Computed values

Compound & Space group & Case & Method & IP [eV] \\
\hline
(112) K2Na(NH2)3 surface & P4_2/m, #84 & terminated by 2 H (out of NH4), with a half layer of K, NH2 (out of NH4) and N beneath, from the bulk band edges & r2SCAN & 3.76 \\
(110) Cs4TlSbCl12 surface & I4_1/amd, #141 & terminated by a half layer of Cl, with 2 Cl, 2 Cs, TlSbCl4, 2 Cs, 2 Cl and 4 Cl beneath, from the bulk band edges & HSE06 & 7.53 \\
(001) NiGeO3 surface & Pmma, #51 & O-terminated, with Ge and 2 O beneath, from the bulk band edges & r2SCAN+U & 7.58 \\
(10-11) RbScO2 surface & R-3m, #166 & terminated by a half layer of Rb, with O beneath, from the bulk band edges & r2SCAN & 2.40 \\
BaLaAuTe3 & Cmcm & (001) surface, ending in half a plane of BaAuTe over Te, from the bulk band edges & HSE06 & 4.90 \\
CaNb(PO4)2 & C2/m & (001) surface, ending in half a plane of Ca over O, from the bulk band edges & r2SCAN & 2.86 \\
BaSrSnSe4 & Ama2 & (100) surface, ending in half a plane of Ba over Se, from the bulk band edges & r2SCAN+rVV10 & 4.85 \\
CaMgGe2O6 & C2/c & (110) surface, ending in O over Ca, from the bulk band edges & HSE06 & 7.33 \\
Ag2ZnSnS4 & I-42m & (001) surface, ending in half a plane of Ag over 2 S, from the bulk band edges & r2SCAN & 5.16 \\
(20-1) InSb2S4F surface & C2/m, #12 & terminated by 2 S, with Sb beneath, from the bulk band edges & r2SCAN+rVV10 & 5.81 \\
(01-15) 3R-CuInO2 surface & - & terminated by a half layer of InO2, with Cu beneath, from the bulk band edges & r2SCAN & 5.51 \\
(100) Ba2CrO4 surface & Pnma, #62 & Ba-terminated, with 3 O, Cr and BaO beneath, from the bulk band edges & r2SCAN+U & 3.27 \\